DFT results

Crystal; Symmetry; Method; Calculated band gap [eV]; experiment
RbKFe2Se4; C2; hybrid DFT (HSE06); 2.00; -
MgVF6; P-1; hybrid DFT (HSE06); 3.31; -
FeRh2; Cmmm; hybrid DFT (HSE06); 0.00; -
CsPaCl6; F-43m; hybrid DFT (HSE06); 4.30; -
PuBr5Cl; Cm; r2SCAN+rVV10; 0.00; -
VMo5Rh6; Immm; DFT (r2SCAN); 0.00; -
Y4CO3; P2/c; hybrid DFT (HSE06); 0.00; -
ordered Hf0.5Ti0.5S2; C2/m; r2SCAN+rVV10; 0.56; -
Li6CuF12; R-3; hybrid DFT (HSE06); 0.06; -
LuMnF6; I4/mmm; hybrid DFT (HSE06); 3.22; -
Mg2ZnAl2; C2/c; DFT (r2SCAN); 0.00; -
CaMnO2; R-3m; hybrid DFT (HSE06); 3.97; -
TlAc(SeO3)2; R-3; hybrid DFT (HSE06); 4.87; -
K2Cu2(SO4)3; P212121; hybrid DFT (HSE06); 3.59; -
La3CoSn3; C2/m; DFT (r2SCAN); 0.00; -
Au5As; P4/mmm; hybrid DFT (HSE06); 0.00; -
palladium ditelluride; Cmc21; hybrid DFT (HSE06); 0.00; PdTe2 (C6, P-3m1): band gap = 0 eV (a metal, no gap)
Nb6FeCu; I4/mmm; DFT (r2SCAN); 0.00; -
CdAlSbTe; R3m; GW (G0W0@r2SCAN); 2.00; -
Cs2RbSn2F7; C2/m; hybrid DFT (HSE06); 4.24; -
Tl2ZnGeSe4; I-42m; hybrid DFT (HSE06); 0.91; -
NiSiTe; Pca21; hybrid DFT (HSE06); 0.00; -
AuSn3As; C2/m; hybrid DFT (HSE06); 0.00; -
Cs2LiFe(CN)6; Fm-3m; hybrid DFT (HSE06); 2.84; -
Gd4IrIn; F-43m; DFT (r2SCAN); 0.00; -
C2H8ClN5O; P-1; r2SCAN+rVV10; 4.70; -
C4H10N4O2; P21/c; hybrid DFT (HSE06); 5.76; -
La2AmO5; C2/c; hybrid DFT (HSE06); 2.66; -
Ag3CrS4; Pmn21; hybrid DFT (HSE06); 0.00; -
TaSiTe; P4/nmm; hybrid DFT (HSE06); 0.00; -
TlAgTeF6; P3; hybrid DFT (HSE06); 4.70; -
FeTi(PO4)2; P21/m; r2SCAN+U; 1.53; -